{"formula": "cubic Pa3P4", "sg": "#220", "case": "selenium replacing phosphorus (SeP), site fraction 1/16", "xc": "OFR2", "density of states within about 0.4 eV of the Fermi level [states/eV per atom]": 1.451}
{"formula": "tetragonal NaMgSb", "sg": "#129", "xc": "r²SCAN", "energy of formation [eV per atom]": -0.7}
{"formula": "hexagonal CaZnOS", "sg": "#186", "case": "(11-20) surface, film thickness 9.3 Å", "xc": "HSE", "mean distance to the nearest neighbour [Å]": 2.061, "distance between the film's outermost nuclei [Å]": 7.807, "shortest distance between two atoms [Å]": 1.827}
{"formula": "tetragonal PtAl4Si", "sg": "#123", "xc": "r²SCAN", "density of states within about 0.4 eV of the Fermi level [states/eV per atom]": 0.265}